Calculations on a neutral palladium-on-platinum antisite in L11 PtPd [R-3m] (32-atom cell) with DFT (PBEsol) yield an average outward relaxation of the first-neighbor shell around the defect of 0.001 Å and a largest displacement of a host atom of 0.003 Å.

Calculations on a neutral missing tungsten atom in C3 Ta1 W2 [P-6m2] (24-atom cell) with DFT (r2SCAN) yield an average outward relaxation of the first-neighbor shell around the defect of 0.114 Å and a largest displacement of a host atom of 0.127 Å.

With DFT (PBEsol), we obtain for a neutral S vacancy in Ag2S [Cmcm] (under -2.4% of biaxial strain in the (001) plane, 24-atom cell) an average outward relaxation of the first-neighbor shell around the defect of -0.555 Å and a largest displacement of a host atom of 1.340 Å.

Calculations on a neutral missing hafnium atom (site 2 of 4) in C3 Hf8 N5 [P-1] (32-atom cell) with DFT (r2SCAN) yield an average outward relaxation of the first-neighbor shell around the defect of 0.125 Å and a largest displacement of a host atom of 0.157 Å.